Calculated properties

## Ni₂SrK₃F₉ (P-3m1)
r²SCAN+U results
Ni quadrupolar coupling constant C_Q (absolute value): 0.428 MHz
Ni NQR frequency ν_NQR (highest line): 0.214 MHz

## Sc₂BiTl₃S₆ (C2/m)
r²SCAN results
Sc quadrupolar coupling constant C_Q (absolute value): 2.56 MHz
Sc NQR frequency ν_NQR (highest line): 0.541 MHz

## KCoFe(PO4)2 (P21/c)
r²SCAN+U results
Co quadrupolar coupling constant C_Q (absolute value): 95.4 MHz
Co NQR frequency ν_NQR (highest line): 20.2 MHz
main component V_zz of the EFG tensor at Fe: 3.50 ×10²¹ V/m²
electric field gradient asymmetry η at the iron nucleus: 0.57

## LaCsGeSe₄ (P2₁)
r²SCAN+rVV10 results
La quadrupolar coupling constant C_Q (absolute value): 33.2 MHz
La NQR frequency ν_NQR (highest line): 7.00 MHz
main component V_zz of the EFG tensor at Ge: -2.23 ×10²¹ V/m²
electric field gradient asymmetry η at the germanium nucleus: 0.56
Ge quadrupolar coupling constant C_Q (absolute value): 10.6 MHz
Ge NQR frequency ν_NQR (highest line): 1.72 MHz

## BaAs (Immm)
r²SCAN+rVV10 results
As quadrupolar coupling constant C_Q (absolute value): 218 MHz
As NQR frequency ν_NQR (highest line): 109 MHz

## potassium dihydrogen phosphate (KH₂PO₄) (I-42d)
r²SCAN results
H quadrupolar coupling constant C_Q (absolute value): 0.033 MHz
H NQR frequency ν_NQR (highest line): 0.026 MHz
main component V_zz of the EFG tensor at P: 0.54 ×10²¹ V/m²
electric field gradient asymmetry η at the phosphorus nucleus: 0.00
main component V_zz of the EFG tensor at O: 9.10 ×10²¹ V/m²
electric field gradient asymmetry η at the oxygen nucleus: 0.57

## MgKRbCl₄ (I4mm)
r²SCAN+rVV10 results
K quadrupolar coupling constant C_Q (absolute value): 0.702 MHz
K NQR frequency ν_NQR (highest line): 0.351 MHz
main component V_zz of the EFG tensor at Mg: -0.36 ×10²¹ V/m²
electric field gradient asymmetry η at the magnesium nucleus: 0.00
Mg quadrupolar coupling constant C_Q (absolute value): 1.73 MHz
Mg NQR frequency ν_NQR (highest line): 0.519 MHz

## AlZn₃Ag₄La₂ (P-4m2)
r²SCAN results
Al quadrupolar coupling constant C_Q (absolute value): 4.81 MHz
Al NQR frequency ν_NQR (highest line): 1.44 MHz

## K₂CaSi₂O₈C (P6₃22)
r²SCAN results
Ca quadrupolar coupling constant C_Q (absolute value): 2.32 MHz
Ca NQR frequency ν_NQR (highest line): 0.498 MHz
main component V_zz of the EFG tensor at Si: -3.94 ×10²¹ V/m²
electric field gradient asymmetry η at the silicon nucleus: 0.00
main component V_zz of the EFG tensor at C: 3.22 ×10²¹ V/m²
electric field gradient asymmetry η at the carbon nucleus: 0.00

## C₁₃H₁₂ClNO₃S (P-1)
r²SCAN+rVV10 results
S quadrupolar coupling constant C_Q (absolute value): 7.59 MHz
S NQR frequency ν_NQR (highest line): 3.82 MHz
main component V_zz of the EFG tensor at Cl: 34.7 ×10²¹ V/m²
electric field gradient asymmetry η at the chlorine nucleus: 0.09
Cl quadrupolar coupling constant C_Q (absolute value): 68.6 MHz
Cl NQR frequency ν_NQR (highest line): 34.4 MHz

## Ba2PdPtO6 (P-3m1)
r²SCAN results
O quadrupolar coupling constant C_Q (absolute value): 8.37 MHz
O NQR frequency ν_NQR (highest line): 2.50 MHz

## Mg₃Ca₂Sr₂ (Cmmm)
r²SCAN results
Ca quadrupolar coupling constant C_Q (absolute value): 0.716 MHz
Ca NQR frequency ν_NQR (highest line): 0.146 MHz